{"formula": "Zr5Sb3As", "sg": "P63/mcm", "case": "Bi substituting for Sb, 1 in 12", "xc": "HSE06", "density of states within about 0.4 eV of the Fermi energy [states/eV per atom]": 0.448}
{"formula": "rock-salt NbC", "sg": "Fm-3m", "case": "manganese on the niobium site, sublattice concentration 1/16", "xc": "HSE06", "density of states within about 0.4 eV of the Fermi energy [states/eV per atom]": 0.325, "spin polarisation of the electronic states near the Fermi level [%]": 6.26, "largest local magnetic moment (spin contribution) [μB]": 3.932}